When gaseous Nb(tBu)Cl4 (name: (tert-butyl)tetrachloroniobium) is calculated with ωB97X-D3(BJ), the Nb Hirshfeld charge is 0.74 e, the Hirshfeld (stockholder) charge of the tertiary butyl group is -0.02 e, the lowest Hirshfeld partial charge on any Cl atom is -0.20 e and the highest Hirshfeld charge on any Cl atom is -0.16 e. We ran ωB97X-D3(BJ) on gaseous NbPhF4⁺ (doublet, cation of: tetrafluoro(phenyl)niobium) and found that its Nb Hirshfeld charge is 1.13 e, its Hirshfeld group charge of Ph is 0.68 e, its lowest Hirshfeld partial charge on any F atom is -0.22 e, its highest Hirshfeld charge on any F atom is -0.18 e, its net Hirshfeld spin population at the Nb site is 0.00 and its Hirshfeld spin population on the phenyl ligand is 1.